{"compound": "Ir₂Ni₄GaSi", "space_group": "P4̄m2", "system": "Sb-on-Si substitution (Sb_Si), 1 of 4 replaced", "method": "PBEsol+DMFT", "largest long-lived d-shell local moment in the paramagnetic state [μB]": 0.271, "largest instantaneous d-shell moment m_inst [μB]": 1.049}
{"compound": "Ti2SiAs3", "space_group": "P-4m2", "system": "neutral As vacancy (8-fold site), 48-atom cell", "method": "DFT (PBEsol)", "DOS within ~0.4 eV of EF [states/eV per atom]": 0.364}
{"compound": "Mn₃Co₄Ga", "space_group": "I4/mmm", "method": "GAM", "net spin moment [μ_B/atom]": 1.87}
{"compound": "Zr4GaC2", "space_group": "Cmcm", "system": "neutral Zr-on-Ga antisite, 42-atom cell", "method": "DFT (PBEsol)", "DOS within ~0.4 eV of EF [states/eV per atom]": 0.518}
{"compound": "In₃Al₂Sb₅", "space_group": "I4̄m2", "method": "r2SCAN meta-GGA", "average volume per atom [Å3/atom]": 32.8}
{"compound": "La₅Ru₂Zn", "space_group": "Fmmm", "method": "TASK", "DOS within ~0.4 eV of EF [states/eV per atom]": 0.838}
{"compound": "Rh₃Pt", "space_group": "I4/mmm", "method": "DFT (PBEsol)", "DOS within ~0.2 eV of EF [states/eV per atom]": 1.449, "Fermi velocity averaged over the Fermi surface [10⁵ m/s]": 4.290}
{"compound": "BaIr₂As₂", "space_group": "I4/mmm", "system": "(100) face, 6.1 Å thick film", "method": "DFT-LDA", "remark": "doubtful: it includes the strain energy of another functional's geometry", "surface energy [J/m^2]": 1.28}
{"compound": "NbCuSn", "space_group": "Pnma", "system": "(010) surface, 5.8 Å film", "method": "HSE06 hybrid DFT", "theoretical energy gap [eV]": 0.00}
{"compound": "Fe₆CoNi", "space_group": "P4/mmm", "method": "DFT (PBEsol)", "theoretical energy gap [eV]": 0.00}
{"compound": "BaZrN₂", "system": "thin (100)-oriented layer, about 10 Å thick, with calcium in place of the outermost barium", "method": "sX-LDA", "theoretical energy gap [eV]": 1.76}
{"compound": "K₂CdSn", "space_group": "Cmcm", "system": "neutral Sn self-interstitial (Snᵢ), simulation box of 32 atoms", "method": "HSE12s", "remark": "doubtful", "theoretical largest eigenvalue gap in the neighborhood of the Fermi level [eV]": 0.213, "theoretical electronic gap between occupied and empty levels [eV]": 0.213}
{"compound": "rubidium calcium chloride", "space_group": "P4/mbm", "system": "(101) face, 4.4 Å thick film", "method": "HSE06 hybrid DFT", "theoretical smallest valence-to-conduction band gap at the same k-point [eV]": 6.400}
{"compound": "Sc₂HfRu₃", "space_group": "P3̄m1", "system": "Cu-on-Ru substitution (Cu_Ru) (next to 1 Hf and 7 Sc), 1 of 18 replaced", "method": "r2SCAN meta-GGA", "DOS within ~0.4 eV of EF [states/eV per atom]": 0.515}
{"compound": "ScCuIn", "space_group": "P63/mmc", "system": "(11-20) surface, 9.0 Å film", "method": "r2SCAN+SOC", "remark": "doubtful: it includes the strain energy of another functional's geometry", "surface energy [J/m^2]": 1.44}
{"compound": "Ni₃Cu₄", "space_group": "C2/m", "system": "(100) face, 16.1 Å thick film", "method": "PET-OMat-S (machine-learned potential)", "surface energy [J/m^2]": 2.07}
{"compound": "CoPtCu", "space_group": "I4mm", "system": "(100) face, 10.6 Å thick film", "method": "r2SCAN meta-GGA", "remark": "doubtful: it includes the strain energy of another functional's geometry", "surface energy [J/m^2]": 2.05}
{"compound": "Ta5W4Cu", "space_group": "P4/mmm", "method": "DFT-LDA", "theoretical energy gap [eV]": 0.00}
{"compound": "Zr₃Te₂", "space_group": "I4/mmm", "system": "Br-on-Te substitution (Br_Te), 1 of 10 replaced", "method": "rVV10", "DOS within ~0.4 eV of EF [states/eV per atom]": 0.737}
{"compound": "CrMn3Te8", "space_group": "R-3m", "system": "sheet, 1 layer", "method": "r2SCAN+rVV10", "DOS within ~0.2 eV of EF [states/eV per atom]": 0.280, "spin polarization around the Fermi energy [%]": 63.19, "largest local magnetic moment (spin contribution) [μB]": 3.513}
{"compound": "Y2GeCl2", "space_group": "R-3m", "system": "sheet, 3 layers", "method": "HSE06+D3", "ionization potential [eV]": 4.48}
{"compound": "IrPd₅", "space_group": "P6̄m2", "method": "vdW-DF3-opt2", "DOS within ~0.2 eV of EF [states/eV per atom]": 2.039}
{"compound": "Ti6MnP2", "space_group": "P-62m", "method": "PET-OMat-S (machine-learned potential)", "wavenumber of the lowest-lying optical phonon at the Brillouin zone centre (negative if imaginary) [cm^-1]": 119.5}
{"compound": "SrCaZn2O4", "space_group": "Pmn21", "method": "rigid-ion Morse (force field)", "VRH shear modulus G [GPa]": 46.13, "aggregate Young's modulus Y (VRH) [GPa]": 118.3, "max. Γ phonon freq. (computed cell) [cm^-1]": 748.0, "excess enthalpy over a mechanical mixture of Pnma SrZnO₂ and Pnma CaZnO₂ [meV/atom]": 17.16, "Poisson's ratio (Voigt–Reuss–Hill average)": 0.282, "longitudinal wave speed cL in a polycrystal [km s⁻¹]": 5.436}